Computed values

Within r2SCAN meta-GGA, NbIrZn (space group P-62m) is found to have a volume of 15.2 Å³/atom.

Hf2N2Se (space group P-3m1) was studied in WC (remark: doubtful: it includes the strain energy of another functional's geometry), where its formation energy equals -1.72 eV/atom.

monoclinic ordered CaCu$_2$Se$_{1.5}$S$_{0.5}$ (space group Cm) was studied in r2SCAN meta-GGA, where its hole mass (harmonic mean over directions) equals 0.366 m_e, its highest zone-centre vibration of the computed cell equals 270.7 cm⁻¹ and its energy of mixing from CaCu2S2 and CaCu2Se2 in the P-3m1 structure equals 4.136 meV/atom.

zinc blende cadmium sulphide (space group F$\bar{4}$3m) was studied in DD-PBE0, where its theoretical band gap equals 2.10 eV. In experiments on CdS (F-43m), the band gap is 2.4 eV (zincblende, 300 K, direct).

Within DFT (PBEsol), zinc blende cadmium selenide (space group F$\bar{4}$3m) (+3% [111] uniaxial strain) is found to have an energy relative to the unstrained cell of 4.690 meV/atom and a uniaxial stress, positive in tension of 1.838 GPa.

tetragonal In$_2$AlNSb$_2$ (space group I$\bar{4}$m2) was studied in DFT (PBEsol), where its formation energy equals 0.17 eV/atom.

Within HSE06 hybrid DFT, monoclinic MgSbTe$_2$Br (space group C2/m) (at the lattice parameters of MgSbSe$_2$Br) is found to have a mean distance to the nearest neighbour of 2.746 Å and a mean distance from the Te site to its first shell of neighbours of 2.861 Å.

tetragonal Mg$_4$HfAg (space group P4/mmm) was studied in PET-MAD-S 1.6 (machine-learned potential), where its volume equals 20.6 Å³/atom.